Simulation summary

nickel silicide (Ni3Si) (I4/mmm), point defect Va_{Si}[0], 32-atom supercell by PBEsol (remark: doubtful: the average over energy may be far from the value at the Fermi level itself, and can even change the other way) → electronic DOS in a window of about ±0.4 eV centered on the Fermi energy 0.979 states/eV per atom
hafnium sulfide (HfS) (I4_1md), (110) surface, 17.9 Å thick layer by r²SCAN → average nearest-neighbor distance 2.570 Å, height difference between the highest and lowest nuclei in the film 17.10 Å, min. internuclear distance 2.473 Å
Nb6CP2 (C2/m), point defect Va_{Nb}[0] (3-fold site), 27-atom supercell by r²SCAN → mean radial shift ⟨Δr⟩ of the defect's first neighbours (negative if inward) -0.103 Å, maximum host-atom displacement 0.143 Å
Mo-Ru compound Mo8Ru (I4/mmm), (110) surface, 13.2 Å thick layer by PET-OMAD-S (machine-learned potential) → γ_surf 3.05 J m-2
ordered Ta2.5Nb1.5N3 (C2/m) by TM (remark: doubtful: it includes the strain energy of another functional's geometry) → formation energy from the elements -1.05 eV per atom
Nb-Ir-Pd compound Nb2IrPd (P4/mmm), (110) surface, 7.9 Å thick layer by v2-sregTM → theoretical energy gap 0.00 eV
Mn-Bi compound Mn2Bi3, (0001) slab, film thickness ~9 Å by PBEsol → unit-cell edge length a 6.888 Å, average nearest-neighbor distance 2.666 Å, vertical distance between the top and bottom atoms 8.065 Å
chalcopyrite CuAlTe2, point defect Ag_{Cu}, 1/8 substitution by PET-OMat-S (machine-learned potential) → substitutional energy 0.01 eV
ordered Na0.25Li0.75RuO2 (C2/m) by PBEsol+DMFT → maximum long-time d-shell magnetic moment in the paramagnetic phase 0.396 Bohr magnetons, largest equal-time local magnetic moment of any d shell 1.440 Bohr magnetons, mass enhancement m*/m 1.428
rubidium potassium bromide (RbK2Br3) (P1) by HSE06 → modulus of rigidity (Hill average) 6.66 GPa, Hill Young's modulus EH 17.12 GPa, mixing energy relative to RbBr and KBr in the R3m structure 4.045 meV/atom, Poisson's ratio (Voigt–Reuss–Hill average) 0.286, longitudinal sound velocity vl (polycrystalline) 2.784 km/s, S-wave velocity of the polycrystalline material 1.525 km/s
Bi2SSeTe (P2_1/m) by HSE06+D3 → average Bi nearest-neighbor distance 2.711 Å
osmium ruthenium arsenide (OsRu8As6) (R-3) by HSE06 (remark: doubtful: it includes the strain energy of another functional's geometry) → mixing energy relative to Ru3As2 and Os3As2 in the P-3m1 structure 0.058 meV/atom